HSE06 predicts that the oxygen–germanium complex (Oᵢ–Ge_Zr) in baddeleyite (ZrO₂) (in its lowest form at each charge) (remark: not checked against measurements) has a relaxation volume (charge 0) of 7.4 Å³, a slope of the formation energy with tensile biaxial strain in the (001) plane (charge 0) of -9 meV/% and a slope of the formation energy with tensile strain under uniaxial stress along [100] (charge 0) of 25 meV/%.
r2SCAN (VASP) predicts that Ge on C's site at the intrinsic stacking fault on (111) in SiC in F-43m (charge 0) has a relaxation volume (far from the fault) of 16.6 Å³.